transition-state theory on rev-vdW-DF2//r2SCAN+rVV10 run on TiN(111), with a full layer of O in the places of the next N, and H on one O in three, carrying the product of O-H* + Ru(acac)2(CO)2 → O-Ru(acac)(CO)2* + Hacac, reaction Ru(acac)(CO)2* + H2 → RuH(CO)2* + Hacac, 1.62 nm² cell, gas at 10 Pa (remark: not checked against measurements; the precursor's own reaction is doubtful) finished: Arrhenius activation energy referenced to the adsorbed state at 250 °C = 1.00 eV, lg(k/s⁻¹) for the reaction starting from the adsorbed state, 250 °C = 0.6, log10(k_rev/s⁻¹) at 250 °C = 9.7, log10 of the reaction probability per surface collision at 250 °C = -12.4
transition-state theory on r2SCAN+rVV10 run on amorphous SiO2 with 4.1 OH per nm², reaction O-H* + Cu(dmap)2 → O-Cu(dmap)* + Hdmap (Cu(dmap)2 = bis(1-dimethylamino-2-propoxo)copper) at a full inhibitor layer of (dimethylamino)trimethylsilane (bound by SiMe3(NMe2) + H* → SiC3H9* + C2H7N; 2.8 per nm²), 1.45 nm² cell, gas at 10 Pa (remark: not checked against measurements; crowded by its periodic images; one patch of a glass that a learned potential made; the slab has a lower form; with estimated vibrations) finished: Arrhenius activation energy referenced to the adsorbed state at 250 °C = 1.98 eV, base-10 logarithm of the Arrhenius A factor for reaction from the adsorbed precursor state in s⁻¹ at 250 °C = 9.9, lg(k/s⁻¹) for the reaction starting from the adsorbed state, 250 °C = -9.2
transition-state theory on rev-vdW-DF2//r2SCAN+rVV10 run on bare W(110), reaction Hf(NEtMe)4 → C12H31HfN4* + H* (by C-H scission; Hf(NEtMe)4 = tetrakis(ethylmethylamido)hafnium) at a full inhibitor layer of butanethiol (bound by BuSH → C4H9S* + ½ H2; 6.1 per nm²), 1.48 nm² cell, gas at 10 Pa (remark: not checked against measurements; from a constrained structure, not a true saddle; with estimated vibrations) finished: Arrhenius activation energy referenced to the adsorbed state at 250 °C = 6.44 eV, lg(k/s⁻¹) for the reaction starting from the adsorbed state, 250 °C = -52.7, log10 of the reaction probability per surface collision at 250 °C = -69.3
transition-state theory on HSE06-D3(BJ)//r2SCAN+rVV10 run on clean a-HfO2 surface, reaction RuCp2 → Ru(C5H5)* + C5H5* (RuCp2 = bis(cyclopentadienyl)ruthenium), 1.19 nm² cell, gas at 10 Pa (remark: r2SCAN+rVV10 missed its lab check on sticking probabilities; an approximate top, which may be no true saddle; one patch of a glass that a learned potential made) finished: Arrhenius activation energy referenced to the adsorbed state at 250 °C = 1.71 eV, lg(k/s⁻¹) for the reaction starting from the adsorbed state, 250 °C = -3.5, log10(k_rev/s⁻¹) at 250 °C = -0.5, log10(forward TOF / s⁻¹) at 250 °C, without the back reaction = -4.7
transition-state theory on rev-vdW-DF2//r2SCAN+rVV10 run on bare (111) face of copper, reaction Ru(EtCp)2 → C14H17Ru* + H* (by C-H scission; Ru(EtCp)2 = bis(ethylcyclopentadienyl)ruthenium) at a full inhibitor layer of (dimethylamino)dimethyl(octyl)silane (bound by SiMe2(nOct)(NMe2) → SiC12H28N* + ½ H2; 1.3 per nm²), 1.48 nm² cell, gas at 10 Pa (remark: not checked against measurements; an unconfirmed saddle; the inhibitors move aside, over an unknown barrier; with estimated vibrations) finished: Arrhenius activation energy referenced to the adsorbed state at 250 °C = 1.68 eV, lg(k/s⁻¹) for the reaction starting from the adsorbed state, 250 °C = -2.3, log10(k_rev/s⁻¹) at 250 °C = 4.5, log10 of the reaction probability per surface collision at 250 °C = -15.1